Si dangling bond with two Si and one O back bonds near the Si(001)/HfO<sub>2</sub> interface, 0.4 Å into the Si from interface 1, the upper (001) face of Si against HfO2, total charge 0, reaction: Si-H + NH3 → Si-NH2 + H2 by HISS + transition-state theory with a kT/h prefactor (remark: one path at one site in one model; not checked against measurements) → log10 of the zero-point-corrected forward rate per second (at 125 °C) -6.9, log10 of the zero-point-corrected forward rate per second (at 400 °C) 1.4